DFT results

Compound, Symmetry, Case, Theory, Remark, Result, measured
Sb2Se3, Pnma, "2D sheet, 1 layer", DFT (LDA), -, calculated band gap 0.77 eV, "bulk Sb2Se3 (orthorhombic, Pnma): band gap 1.2 eV"
alpha-PbO, -, "2D sheet, 4 layers", DFT (LDA), -, ionization energy 4.51 eV, -
Ta5VC6, C2/m, -, DFT (r2SCAN), -, calculated band gap 0.00 eV, -
Mn2CoZnF8, P2/m, -, DFT (PBE), -, net magnetic moment 1.08 μB/atom, -
TbLaTe6, Amm2, -, PBE+D3(BJ), not the ground state, lattice constant a 4.323 Å; lattice constant b 4.348 Å; lattice constant c 25.66 Å; density 7.324 g/cm³; mean distance to the nearest neighbour 3.129 Å; mean spacing of the layers 12.83 Å, -
α-cristobalite SiO2, P41212, "H_i (q = 0), 24-atom cell", DFT (PBE), -, largest shift of a host atom 0.033 Å, -
GaAl2N3, P63mc, "Sn_Ga, 1 in 8", RPBE+D3, doubtful: it includes the strain energy of another functional's geometry, substitution energy 3.22 eV, -
Ca2SeTe, R3m, "(11-20) surface, 4.7 Å film", HSE06@PBE, -, calculated smallest direct gap 3.398 eV, -
ordered Ge1.5Si1.5N4, Pm, "Ga_Si (site 2 of 3), 1 in 6", revPBE+D3, "doubtful: the moment doesn't fit the electron count, so bands are partly filled on this k-mesh", net spin moment of the cell 0.678 μB; largest spin moment on one atom 0.078 μB, -
6H-CdI2, P3m1, "2D sheet, 2 layers", hybrid DFT (HSE06), -, electron affinity 3.62 eV, -
ordered InSe0.5S0.5, R3m, "2D sheet, 4 layers", HSE06@PBE, -, calculated smallest direct gap 1.390 eV, -
ordered Ga0.5Al1.5O3, R-3, "Cd_Ga, 1 in 4", MACE-MPA-0 (machine-learned potential), -, substitution energy 3.58 eV, -
ordered Cd0.5Zn0.5ClBr, Cm, "2D sheet, 2 layers", DFT (LDA), -, mean electron effective mass 0.31 m_e, -
MgZnSe2, R3m, "(11-20) surface, 4.0 Å film", DFT (LDA), -, mean distance to the nearest neighbour 2.369 Å; distance between the film's outermost nuclei 2.561 Å; shortest distance between two atoms 2.333 Å, -
VCrB4, Immm, -, WC, -, density of states within about 0.4 eV of the Fermi level 0.489 states/eV per atom, -
SnSi2CGe2, P3m1, -, PET-OMat-S (machine-learned potential), -, volume 20.0 Å³/atom, -